InSiSe3 (P-31m), temperature: 300, mass of: Se, mass: 32.1 / Boltzmann equation in r²SCAN+rVV10, with Se's mass set to 32.1 / r2SCAN Boltzmann-transport lattice thermal conductivity κ_lat at room temperature, averaged over x, y and z, with the mass of one element artificially changed: 3.99 W/(m·K) / r2SCAN Boltzmann-transport lattice thermal conductivity κ_l along the best-conducting direction at room temperature after mass substitution on one element: 4.90 W/(m·K) / lowest directional κ_L at room temperature (r2SCAN, phonon BTE, mass of one element altered): 2.16 W/(m·K) / κ_L,max/κ_L,min at room temperature (r²SCAN, BTE, mass of one element modified): 2.27 / isotopically pure average lattice thermal conductivity at room temperature (r2SCAN, BTE, one element's mass changed): 4.02 W/(m·K) / mean phonon Γ/ω at room temperature (r2SCAN BTE, atomic mass of one species altered): 2.00 %
MnMg2F6 (P42/mnm), temperature: 300, mass of: Mn, mass: 24.3 / Boltzmann equation in r²SCAN, with Mn's mass set to 24.3 (remark: without scattering by spins) / r2SCAN Boltzmann-transport lattice thermal conductivity κ_lat at room temperature, averaged over x, y and z, with the mass of one element artificially changed: 11.09 W/(m·K) / r2SCAN Boltzmann-transport lattice thermal conductivity κ_l along the best-conducting direction at room temperature after mass substitution on one element: 13.46 W/(m·K) / lowest directional κ_L at room temperature (r2SCAN, phonon BTE, mass of one element altered): 9.91 W/(m·K) / κ_L,max/κ_L,min at room temperature (r²SCAN, BTE, mass of one element modified): 1.36 / isotopically pure average lattice thermal conductivity at room temperature (r2SCAN, BTE, one element's mass changed): 11.25 W/(m·K) / r2SCAN phonon thermal conductivity in the a direction at room temperature from Boltzmann transport theory with one element's mass artificially altered: 9.91 W/(m·K)
GaGeO3 (P-31m), temperature: 300, mass of: Ga, mass: 280.0 / Boltzmann equation in r²SCAN, with Ga's mass set to 280 / r2SCAN Boltzmann-transport lattice thermal conductivity κ_lat at room temperature, averaged over x, y and z, with the mass of one element artificially changed: 21.08 W/(m·K) / r2SCAN Boltzmann-transport lattice thermal conductivity κ_l along the best-conducting direction at room temperature after mass substitution on one element: 23.61 W/(m·K) / lowest directional κ_L at room temperature (r2SCAN, phonon BTE, mass of one element altered): 16.01 W/(m·K) / κ_L,max/κ_L,min at room temperature (r²SCAN, BTE, mass of one element modified): 1.47 / isotopically pure average lattice thermal conductivity at room temperature (r2SCAN, BTE, one element's mass changed): 21.61 W/(m·K) / mean phonon Γ/ω at room temperature (r2SCAN BTE, atomic mass of one species altered): 1.09 %
luzonite-type In0.25Ga0.75As, temperature: 300, mass of: Ga, mass: 137.3 / Boltzmann equation in r²SCAN+rVV10, with Ga's mass set to 137.3 / r2SCAN Boltzmann-transport lattice thermal conductivity κ_lat at room temperature, averaged over x, y and z, with the mass of one element artificially changed: 30.84 W/(m·K) / r2SCAN Boltzmann-transport lattice thermal conductivity κ_l along the best-conducting direction at room temperature after mass substitution on one element: 30.84 W/(m·K) / lowest directional κ_L at room temperature (r2SCAN, phonon BTE, mass of one element altered): 30.84 W/(m·K) / κ_L,max/κ_L,min at room temperature (r²SCAN, BTE, mass of one element modified): 1.00 / isotopically pure average lattice thermal conductivity at room temperature (r2SCAN, BTE, one element's mass changed): 31.81 W/(m·K) / mean phonon Γ/ω at room temperature (r2SCAN BTE, atomic mass of one species altered): 0.80 %
B1 magnesium selenide, temperature: 300, grain: 20, mass of: Mg, mass: 6.0 / Boltzmann equation in r²SCAN+rVV10, with Mg's mass set to 6 / r2SCAN Boltzmann-transport lattice thermal conductivity κ_lat at room temperature, averaged over x, y and z, with the mass of one element artificially changed: 17.06 W/(m·K) / r2SCAN Boltzmann-transport lattice thermal conductivity κ_l along the best-conducting direction at room temperature after mass substitution on one element: 17.06 W/(m·K) / lowest directional κ_L at room temperature (r2SCAN, phonon BTE, mass of one element altered): 17.06 W/(m·K) / κ_L,max/κ_L,min at room temperature (r²SCAN, BTE, mass of one element modified): 1.00 / isotopically pure average lattice thermal conductivity at room temperature (r2SCAN, BTE, one element's mass changed): 19.69 W/(m·K) / mean phonon Γ/ω at room temperature (r2SCAN BTE, atomic mass of one species altered): 3.68 %
SnCd2SiAs4 (I-4), temperature: 300, mass of: Cd, mass: 65.4 / Boltzmann equation in r²SCAN, with Cd's mass set to 65.4 / r2SCAN Boltzmann-transport lattice thermal conductivity κ_lat at room temperature, averaged over x, y and z, with the mass of one element artificially changed: 7.77 W/(m·K) / r2SCAN Boltzmann-transport lattice thermal conductivity κ_l along the best-conducting direction at room temperature after mass substitution on one element: 8.03 W/(m·K) / lowest directional κ_L at room temperature (r2SCAN, phonon BTE, mass of one element altered): 7.27 W/(m·K) / κ_L,max/κ_L,min at room temperature (r²SCAN, BTE, mass of one element modified): 1.10 / isotopically pure average lattice thermal conductivity at room temperature (r2SCAN, BTE, one element's mass changed): 7.87 W/(m·K) / mean phonon Γ/ω at room temperature (r2SCAN BTE, atomic mass of one species altered): 1.03 %
indium monotelluride (P63/mmc), temperature: 300, mass of: In, mass: 69.7 / Boltzmann equation in r²SCAN+rVV10, with In's mass set to 69.7 / r2SCAN Boltzmann-transport lattice thermal conductivity κ_lat at room temperature, averaged over x, y and z, with the mass of one element artificially changed: 6.34 W/(m·K) / r2SCAN Boltzmann-transport lattice thermal conductivity κ_l along the best-conducting direction at room temperature after mass substitution on one element: 8.83 W/(m·K) / lowest directional κ_L at room temperature (r2SCAN, phonon BTE, mass of one element altered): 1.37 W/(m·K) / κ_L,max/κ_L,min at room temperature (r²SCAN, BTE, mass of one element modified): 6.43 / isotopically pure average lattice thermal conductivity at room temperature (r2SCAN, BTE, one element's mass changed): 6.49 W/(m·K) / mean phonon Γ/ω at room temperature (r2SCAN BTE, atomic mass of one species altered): 0.85 %
ThBa6O8 (Fm-3m), temperature: 300, mass of: Ba, mass: 16.0 / Boltzmann equation in r²SCAN, with Ba's mass set to 16 / r2SCAN Boltzmann-transport lattice thermal conductivity κ_lat at room temperature, averaged over x, y and z, with the mass of one element artificially changed: 2.53 W/(m·K) / r2SCAN Boltzmann-transport lattice thermal conductivity κ_l along the best-conducting direction at room temperature after mass substitution on one element: 2.53 W/(m·K) / lowest directional κ_L at room temperature (r2SCAN, phonon BTE, mass of one element altered): 2.53 W/(m·K) / κ_L,max/κ_L,min at room temperature (r²SCAN, BTE, mass of one element modified): 1.00 / isotopically pure average lattice thermal conductivity at room temperature (r2SCAN, BTE, one element's mass changed): 2.53 W/(m·K) / mean phonon Γ/ω at room temperature (r2SCAN BTE, atomic mass of one species altered): 7.25 %
ZnHg2S3 (Cmc21), temperature: 300, mass of: Hg, mass: 65.4 / Boltzmann equation in r²SCAN, with Hg's mass set to 65.4 / r2SCAN Boltzmann-transport lattice thermal conductivity κ_lat at room temperature, averaged over x, y and z, with the mass of one element artificially changed: 1.64 W/(m·K) / r2SCAN Boltzmann-transport lattice thermal conductivity κ_l along the best-conducting direction at room temperature after mass substitution on one element: 1.73 W/(m·K) / lowest directional κ_L at room temperature (r2SCAN, phonon BTE, mass of one element altered): 1.58 W/(m·K) / κ_L,max/κ_L,min at room temperature (r²SCAN, BTE, mass of one element modified): 1.10 / isotopically pure average lattice thermal conductivity at room temperature (r2SCAN, BTE, one element's mass changed): 1.64 W/(m·K) / mean phonon Γ/ω at room temperature (r2SCAN BTE, atomic mass of one species altered): 5.56 %
Mg2GaPN4 (Pmn21), temperature: 300, mass of: Ga, mass: 27.0 / Boltzmann equation in r²SCAN, with Ga's mass set to 27 / r2SCAN Boltzmann-transport lattice thermal conductivity κ_lat at room temperature, averaged over x, y and z, with the mass of one element artificially changed: 54.53 W/(m·K) / r2SCAN Boltzmann-transport lattice thermal conductivity κ_l along the best-conducting direction at room temperature after mass substitution on one element: 62.43 W/(m·K) / lowest directional κ_L at room temperature (r2SCAN, phonon BTE, mass of one element altered): 42.26 W/(m·K) / κ_L,max/κ_L,min at room temperature (r²SCAN, BTE, mass of one element modified): 1.48 / isotopically pure average lattice thermal conductivity at room temperature (r2SCAN, BTE, one element's mass changed): 56.70 W/(m·K) / mean phonon Γ/ω at room temperature (r2SCAN BTE, atomic mass of one species altered): 0.47 %
Pt3Mg2O8 (R-3m), temperature: 300, mass of: Pt, mass: 42.0 / Boltzmann equation in r²SCAN, with Pt's mass set to 42 / r2SCAN Boltzmann-transport lattice thermal conductivity κ_lat at room temperature, averaged over x, y and z, with the mass of one element artificially changed: 20.24 W/(m·K) / r2SCAN Boltzmann-transport lattice thermal conductivity κ_l along the best-conducting direction at room temperature after mass substitution on one element: 24.38 W/(m·K) / lowest directional κ_L at room temperature (r2SCAN, phonon BTE, mass of one element altered): 11.98 W/(m·K) / κ_L,max/κ_L,min at room temperature (r²SCAN, BTE, mass of one element modified): 2.03 / isotopically pure average lattice thermal conductivity at room temperature (r2SCAN, BTE, one element's mass changed): 20.40 W/(m·K) / mean phonon Γ/ω at room temperature (r2SCAN BTE, atomic mass of one species altered): 1.19 %
ilmenite-type MgGeO3 (R-3), temperature: 300, mass of: Mg, mass: 65.4 / Boltzmann equation in r²SCAN, with Mg's mass set to 65.4 / r2SCAN Boltzmann-transport lattice thermal conductivity κ_lat at room temperature, averaged over x, y and z, with the mass of one element artificially changed: 15.29 W/(m·K) / r2SCAN Boltzmann-transport lattice thermal conductivity κ_l along the best-conducting direction at room temperature after mass substitution on one element: 15.99 W/(m·K) / lowest directional κ_L at room temperature (r2SCAN, phonon BTE, mass of one element altered): 13.88 W/(m·K) / κ_L,max/κ_L,min at room temperature (r²SCAN, BTE, mass of one element modified): 1.15 / isotopically pure average lattice thermal conductivity at room temperature (r2SCAN, BTE, one element's mass changed): 15.76 W/(m·K) / mean phonon Γ/ω at room temperature (r2SCAN BTE, atomic mass of one species altered): 1.34 %
BeSnP2 (I-42d), temperature: 300, grain: 20, mass of: Be, mass: 118.7 / Boltzmann equation in r²SCAN+rVV10, with Be's mass set to 118.7 / r2SCAN Boltzmann-transport lattice thermal conductivity κ_lat at room temperature, averaged over x, y and z, with the mass of one element artificially changed: 50.07 W/(m·K) / r2SCAN Boltzmann-transport lattice thermal conductivity κ_l along the best-conducting direction at room temperature after mass substitution on one element: 50.73 W/(m·K) / lowest directional κ_L at room temperature (r2SCAN, phonon BTE, mass of one element altered): 48.75 W/(m·K) / κ_L,max/κ_L,min at room temperature (r²SCAN, BTE, mass of one element modified): 1.04 / isotopically pure average lattice thermal conductivity at room temperature (r2SCAN, BTE, one element's mass changed): 58.51 W/(m·K) / mean phonon Γ/ω at room temperature (r2SCAN BTE, atomic mass of one species altered): 0.20 %
AgY2Te (R-3m), temperature: 300, mass of: Ag, mass: 40.0 / Boltzmann equation in r²SCAN, with Ag's mass set to 40 (remark: without scattering by electrons; metallic, and in good metals electrons carry most of the heat; the lattice part leaves out scattering by electrons, so may be too high) / r2SCAN Boltzmann-transport lattice thermal conductivity κ_lat at room temperature, averaged over x, y and z, with the mass of one element artificially changed: 3.96 W/(m·K) / r2SCAN Boltzmann-transport lattice thermal conductivity κ_l along the best-conducting direction at room temperature after mass substitution on one element: 4.43 W/(m·K) / lowest directional κ_L at room temperature (r2SCAN, phonon BTE, mass of one element altered): 3.73 W/(m·K) / κ_L,max/κ_L,min at room temperature (r²SCAN, BTE, mass of one element modified): 1.19 / isotopically pure average lattice thermal conductivity at room temperature (r2SCAN, BTE, one element's mass changed): 3.97 W/(m·K) / r2SCAN phonon thermal conductivity in the a direction at room temperature from Boltzmann transport theory with one element's mass artificially altered: 3.73 W/(m·K)
InKTe2 (I4/mcm), temperature: 300, mass of: K, mass: 85.5 / Boltzmann equation in r²SCAN+rVV10, with K's mass set to 85.5 / r2SCAN Boltzmann-transport lattice thermal conductivity κ_lat at room temperature, averaged over x, y and z, with the mass of one element artificially changed: 1.35 W/(m·K) / r2SCAN Boltzmann-transport lattice thermal conductivity κ_l along the best-conducting direction at room temperature after mass substitution on one element: 2.23 W/(m·K) / lowest directional κ_L at room temperature (r2SCAN, phonon BTE, mass of one element altered): 0.91 W/(m·K) / κ_L,max/κ_L,min at room temperature (r²SCAN, BTE, mass of one element modified): 2.45 / isotopically pure average lattice thermal conductivity at room temperature (r2SCAN, BTE, one element's mass changed): 1.36 W/(m·K) / mean phonon Γ/ω at room temperature (r2SCAN BTE, atomic mass of one species altered): 2.15 %
Ni2Gd2Cl (P-6m2), temperature: 300, mass of: Ni, mass: 1.0 / Boltzmann equation in r²SCAN+rVV10, with Ni's mass set to 1 (remark: without scattering by electrons or spins; metallic, and in good metals electrons carry most of the heat; the lattice part leaves out scattering by electrons, so may be too high) / r2SCAN Boltzmann-transport lattice thermal conductivity κ_lat at room temperature, averaged over x, y and z, with the mass of one element artificially changed: 2.07 W/(m·K) / r2SCAN Boltzmann-transport lattice thermal conductivity κ_l along the best-conducting direction at room temperature after mass substitution on one element: 2.67 W/(m·K) / lowest directional κ_L at room temperature (r2SCAN, phonon BTE, mass of one element altered): 0.86 W/(m·K) / κ_L,max/κ_L,min at room temperature (r²SCAN, BTE, mass of one element modified): 3.10 / isotopically pure average lattice thermal conductivity at room temperature (r2SCAN, BTE, one element's mass changed): 2.10 W/(m·K) / r2SCAN phonon thermal conductivity in the a direction at room temperature from Boltzmann transport theory with one element's mass artificially altered: 2.67 W/(m·K)
In2MgGeN4 (Pmn21), temperature: 300, mass of: N, mass: 70.0 / Boltzmann equation in r²SCAN+rVV10, with N's mass set to 70 / r2SCAN Boltzmann-transport lattice thermal conductivity κ_lat at room temperature, averaged over x, y and z, with the mass of one element artificially changed: 29.61 W/(m·K) / r2SCAN Boltzmann-transport lattice thermal conductivity κ_l along the best-conducting direction at room temperature after mass substitution on one element: 31.00 W/(m·K) / lowest directional κ_L at room temperature (r2SCAN, phonon BTE, mass of one element altered): 27.10 W/(m·K) / κ_L,max/κ_L,min at room temperature (r²SCAN, BTE, mass of one element modified): 1.14 / isotopically pure average lattice thermal conductivity at room temperature (r2SCAN, BTE, one element's mass changed): 29.94 W/(m·K) / mean phonon Γ/ω at room temperature (r2SCAN BTE, atomic mass of one species altered): 0.38 %
Nb3N2 (R-3c), temperature: 300, mass of: N, mass: 35.0 / Boltzmann equation in r²SCAN, with N's mass set to 35 (remark: without scattering by electrons; metallic, and in good metals electrons carry most of the heat; the lattice part leaves out scattering by electrons, so may be too high) / r2SCAN Boltzmann-transport lattice thermal conductivity κ_lat at room temperature, averaged over x, y and z, with the mass of one element artificially changed: 31.45 W/(m·K) / r2SCAN Boltzmann-transport lattice thermal conductivity κ_l along the best-conducting direction at room temperature after mass substitution on one element: 31.57 W/(m·K) / lowest directional κ_L at room temperature (r2SCAN, phonon BTE, mass of one element altered): 31.21 W/(m·K) / κ_L,max/κ_L,min at room temperature (r²SCAN, BTE, mass of one element modified): 1.01 / isotopically pure average lattice thermal conductivity at room temperature (r2SCAN, BTE, one element's mass changed): 31.46 W/(m·K) / r2SCAN phonon thermal conductivity in the a direction at room temperature from Boltzmann transport theory with one element's mass artificially altered: 31.57 W/(m·K)
CdMg2Se3 (Cc), temperature: 300, mass of: Cd, mass: 50.0 / Boltzmann equation in r²SCAN+rVV10, with Cd's mass set to 50 / r2SCAN Boltzmann-transport lattice thermal conductivity κ_lat at room temperature, averaged over x, y and z, with the mass of one element artificially changed: 9.58 W/(m·K) / r2SCAN Boltzmann-transport lattice thermal conductivity κ_l along the best-conducting direction at room temperature after mass substitution on one element: 10.21 W/(m·K) / lowest directional κ_L at room temperature (r2SCAN, phonon BTE, mass of one element altered): 9.25 W/(m·K) / κ_L,max/κ_L,min at room temperature (r²SCAN, BTE, mass of one element modified): 1.10 / isotopically pure average lattice thermal conductivity at room temperature (r2SCAN, BTE, one element's mass changed): 9.85 W/(m·K) / mean phonon Γ/ω at room temperature (r2SCAN BTE, atomic mass of one species altered): 1.03 %
ordered Cd0.5Zn0.5Se (P-4m2), temperature: 300, grain: 20, mass of: Se, mass: 32.1 / Boltzmann equation in r²SCAN, with Se's mass set to 32.1 / r2SCAN Boltzmann-transport lattice thermal conductivity κ_lat at room temperature, averaged over x, y and z, with the mass of one element artificially changed: 10.63 W/(m·K) / r2SCAN Boltzmann-transport lattice thermal conductivity κ_l along the best-conducting direction at room temperature after mass substitution on one element: 11.01 W/(m·K) / lowest directional κ_L at room temperature (r2SCAN, phonon BTE, mass of one element altered): 9.88 W/(m·K) / κ_L,max/κ_L,min at room temperature (r²SCAN, BTE, mass of one element modified): 1.11 / isotopically pure average lattice thermal conductivity at room temperature (r2SCAN, BTE, one element's mass changed): 11.29 W/(m·K) / mean phonon Γ/ω at room temperature (r2SCAN BTE, atomic mass of one species altered): 0.91 %
BeCu2GeTe4 (I-4), temperature: 300, mass of: Cu, mass: 200.0 / Boltzmann equation in r²SCAN+rVV10, with Cu's mass set to 200 / r2SCAN Boltzmann-transport lattice thermal conductivity κ_lat at room temperature, averaged over x, y and z, with the mass of one element artificially changed: 5.05 W/(m·K) / r2SCAN Boltzmann-transport lattice thermal conductivity κ_l along the best-conducting direction at room temperature after mass substitution on one element: 5.08 W/(m·K) / lowest directional κ_L at room temperature (r2SCAN, phonon BTE, mass of one element altered): 4.99 W/(m·K) / κ_L,max/κ_L,min at room temperature (r²SCAN, BTE, mass of one element modified): 1.02 / isotopically pure average lattice thermal conductivity at room temperature (r2SCAN, BTE, one element's mass changed): 5.10 W/(m·K) / mean phonon Γ/ω at room temperature (r2SCAN BTE, atomic mass of one species altered): 1.20 %
Sn2CdMgP4 (I-4), temperature: 300, mass of: Mg, mass: 112.4 / Boltzmann equation in r²SCAN, with Mg's mass set to 112.4 / r2SCAN Boltzmann-transport lattice thermal conductivity κ_lat at room temperature, averaged over x, y and z, with the mass of one element artificially changed: 20.42 W/(m·K) / r2SCAN Boltzmann-transport lattice thermal conductivity κ_l along the best-conducting direction at room temperature after mass substitution on one element: 21.23 W/(m·K) / lowest directional κ_L at room temperature (r2SCAN, phonon BTE, mass of one element altered): 20.01 W/(m·K) / κ_L,max/κ_L,min at room temperature (r²SCAN, BTE, mass of one element modified): 1.06 / isotopically pure average lattice thermal conductivity at room temperature (r2SCAN, BTE, one element's mass changed): 21.86 W/(m·K) / mean phonon Γ/ω at room temperature (r2SCAN BTE, atomic mass of one species altered): 0.42 %
palladium sulfide (P42/mmc), temperature: 300, mass of: S, mass: 79.0 / Boltzmann equation in r²SCAN, with S's mass set to 79 (remark: without scattering by electrons) / r2SCAN Boltzmann-transport lattice thermal conductivity κ_lat at room temperature, averaged over x, y and z, with the mass of one element artificially changed: 28.68 W/(m·K) / r2SCAN Boltzmann-transport lattice thermal conductivity κ_l along the best-conducting direction at room temperature after mass substitution on one element: 31.63 W/(m·K) / lowest directional κ_L at room temperature (r2SCAN, phonon BTE, mass of one element altered): 22.79 W/(m·K) / κ_L,max/κ_L,min at room temperature (r²SCAN, BTE, mass of one element modified): 1.39 / isotopically pure average lattice thermal conductivity at room temperature (r2SCAN, BTE, one element's mass changed): 29.87 W/(m·K) / r2SCAN phonon thermal conductivity in the a direction at room temperature from Boltzmann transport theory with one element's mass artificially altered: 31.63 W/(m·K)
ordered Mg0.5Zn0.5Te (P-4m2), temperature: 300, mass of: Zn, mass: 9.0 / Boltzmann equation in r²SCAN+rVV10, with Zn's mass set to 9 / r2SCAN Boltzmann-transport lattice thermal conductivity κ_lat at room temperature, averaged over x, y and z, with the mass of one element artificially changed: 14.91 W/(m·K) / r2SCAN Boltzmann-transport lattice thermal conductivity κ_l along the best-conducting direction at room temperature after mass substitution on one element: 15.30 W/(m·K) / lowest directional κ_L at room temperature (r2SCAN, phonon BTE, mass of one element altered): 14.11 W/(m·K) / κ_L,max/κ_L,min at room temperature (r²SCAN, BTE, mass of one element modified): 1.08 / isotopically pure average lattice thermal conductivity at room temperature (r2SCAN, BTE, one element's mass changed): 15.64 W/(m·K) / mean phonon Γ/ω at room temperature (r2SCAN BTE, atomic mass of one species altered): 0.95 %
ScFe2LuO6 (P3), temperature: 300, mass of: Sc, mass: 175.0 / Boltzmann equation in r²SCAN, with Sc's mass set to 175 (remark: without scattering by spins) / r2SCAN Boltzmann-transport lattice thermal conductivity κ_lat at room temperature, averaged over x, y and z, with the mass of one element artificially changed: 7.62 W/(m·K) / r2SCAN Boltzmann-transport lattice thermal conductivity κ_l along the best-conducting direction at room temperature after mass substitution on one element: 7.86 W/(m·K) / lowest directional κ_L at room temperature (r2SCAN, phonon BTE, mass of one element altered): 7.14 W/(m·K) / κ_L,max/κ_L,min at room temperature (r²SCAN, BTE, mass of one element modified): 1.10 / isotopically pure average lattice thermal conductivity at room temperature (r2SCAN, BTE, one element's mass changed): 7.63 W/(m·K) / r2SCAN phonon thermal conductivity in the a direction at room temperature from Boltzmann transport theory with one element's mass artificially altered: 7.86 W/(m·K)
SnAlAgSe4 (I-4), temperature: 300, mass of: Ag, mass: 10.0 / Boltzmann equation in r²SCAN+rVV10, with Ag's mass set to 10 / r2SCAN Boltzmann-transport lattice thermal conductivity κ_lat at room temperature, averaged over x, y and z, with the mass of one element artificially changed: 3.46 W/(m·K) / r2SCAN Boltzmann-transport lattice thermal conductivity κ_l along the best-conducting direction at room temperature after mass substitution on one element: 4.14 W/(m·K) / lowest directional κ_L at room temperature (r2SCAN, phonon BTE, mass of one element altered): 3.12 W/(m·K) / κ_L,max/κ_L,min at room temperature (r²SCAN, BTE, mass of one element modified): 1.32 / isotopically pure average lattice thermal conductivity at room temperature (r2SCAN, BTE, one element's mass changed): 3.52 W/(m·K) / mean phonon Γ/ω at room temperature (r2SCAN BTE, atomic mass of one species altered): 2.38 %
NaNbS2 (P63/mmc), temperature: 300, grain: 20, mass of: Na, mass: 63.5 / Boltzmann equation in r²SCAN, with Na's mass set to 63.5 / r2SCAN Boltzmann-transport lattice thermal conductivity κ_lat at room temperature, averaged over x, y and z, with the mass of one element artificially changed: 11.56 W/(m·K) / r2SCAN Boltzmann-transport lattice thermal conductivity κ_l along the best-conducting direction at room temperature after mass substitution on one element: 15.27 W/(m·K) / lowest directional κ_L at room temperature (r2SCAN, phonon BTE, mass of one element altered): 4.15 W/(m·K) / κ_L,max/κ_L,min at room temperature (r²SCAN, BTE, mass of one element modified): 3.68 / isotopically pure average lattice thermal conductivity at room temperature (r2SCAN, BTE, one element's mass changed): 11.71 W/(m·K) / mean phonon Γ/ω at room temperature (r2SCAN BTE, atomic mass of one species altered): 0.61 %
Sc2SiTe (R-3m), temperature: 300, mass of: Te, mass: 28.1 / Boltzmann equation in r²SCAN, with Te's mass set to 28.1 (remark: without scattering by electrons; metallic, and in good metals electrons carry most of the heat; the lattice part leaves out scattering by electrons, so may be too high) / r2SCAN Boltzmann-transport lattice thermal conductivity κ_lat at room temperature, averaged over x, y and z, with the mass of one element artificially changed: 18.76 W/(m·K) / r2SCAN Boltzmann-transport lattice thermal conductivity κ_l along the best-conducting direction at room temperature after mass substitution on one element: 19.48 W/(m·K) / lowest directional κ_L at room temperature (r2SCAN, phonon BTE, mass of one element altered): 17.31 W/(m·K) / κ_L,max/κ_L,min at room temperature (r²SCAN, BTE, mass of one element modified): 1.13 / isotopically pure average lattice thermal conductivity at room temperature (r2SCAN, BTE, one element's mass changed): 18.92 W/(m·K) / r2SCAN phonon thermal conductivity in the a direction at room temperature from Boltzmann transport theory with one element's mass artificially altered: 19.48 W/(m·K)
InCdPS (R3m), temperature: 300, mass of: Cd, mass: 65.4 / Boltzmann equation in r²SCAN, with Cd's mass set to 65.4 / r2SCAN Boltzmann-transport lattice thermal conductivity κ_lat at room temperature, averaged over x, y and z, with the mass of one element artificially changed: 24.85 W/(m·K) / r2SCAN Boltzmann-transport lattice thermal conductivity κ_l along the best-conducting direction at room temperature after mass substitution on one element: 25.70 W/(m·K) / lowest directional κ_L at room temperature (r2SCAN, phonon BTE, mass of one element altered): 23.13 W/(m·K) / κ_L,max/κ_L,min at room temperature (r²SCAN, BTE, mass of one element modified): 1.11 / isotopically pure average lattice thermal conductivity at room temperature (r2SCAN, BTE, one element's mass changed): 25.36 W/(m·K) / mean phonon Γ/ω at room temperature (r2SCAN BTE, atomic mass of one species altered): 1.19 %
Cd2Si2SbAs3 (C2), temperature: 300, mass of: Cd, mass: 65.4 / Boltzmann equation in r²SCAN, with Cd's mass set to 65.4 / r2SCAN Boltzmann-transport lattice thermal conductivity κ_lat at room temperature, averaged over x, y and z, with the mass of one element artificially changed: 7.53 W/(m·K) / r2SCAN Boltzmann-transport lattice thermal conductivity κ_l along the best-conducting direction at room temperature after mass substitution on one element: 8.18 W/(m·K) / lowest directional κ_L at room temperature (r2SCAN, phonon BTE, mass of one element altered): 7.06 W/(m·K) / κ_L,max/κ_L,min at room temperature (r²SCAN, BTE, mass of one element modified): 1.16 / isotopically pure average lattice thermal conductivity at room temperature (r2SCAN, BTE, one element's mass changed): 7.61 W/(m·K) / mean phonon Γ/ω at room temperature (r2SCAN BTE, atomic mass of one species altered): 0.93 %
LaOI (P4/nmm), temperature: 300, mass of: I, mass: 66.4 / Boltzmann equation in r²SCAN+rVV10, with I's mass set to 66.4 / r2SCAN Boltzmann-transport lattice thermal conductivity κ_lat at room temperature, averaged over x, y and z, with the mass of one element artificially changed: 7.64 W/(m·K) / r2SCAN Boltzmann-transport lattice thermal conductivity κ_l along the best-conducting direction at room temperature after mass substitution on one element: 10.91 W/(m·K) / lowest directional κ_L at room temperature (r2SCAN, phonon BTE, mass of one element altered): 1.12 W/(m·K) / κ_L,max/κ_L,min at room temperature (r²SCAN, BTE, mass of one element modified): 9.78 / isotopically pure average lattice thermal conductivity at room temperature (r2SCAN, BTE, one element's mass changed): 7.65 W/(m·K) / mean phonon Γ/ω at room temperature (r2SCAN BTE, atomic mass of one species altered): 1.49 %
ordered Mg0.8Zn0.2Se (R3m), temperature: 300, mass of: Zn, mass: 24.3 / Boltzmann equation in r²SCAN, with Zn's mass set to 24.3 / r2SCAN Boltzmann-transport lattice thermal conductivity κ_lat at room temperature, averaged over x, y and z, with the mass of one element artificially changed: 17.94 W/(m·K) / r2SCAN Boltzmann-transport lattice thermal conductivity κ_l along the best-conducting direction at room temperature after mass substitution on one element: 18.97 W/(m·K) / lowest directional κ_L at room temperature (r2SCAN, phonon BTE, mass of one element altered): 15.87 W/(m·K) / κ_L,max/κ_L,min at room temperature (r²SCAN, BTE, mass of one element modified): 1.20 / isotopically pure average lattice thermal conductivity at room temperature (r2SCAN, BTE, one element's mass changed): 19.32 W/(m·K) / mean phonon Γ/ω at room temperature (r2SCAN BTE, atomic mass of one species altered): 0.81 %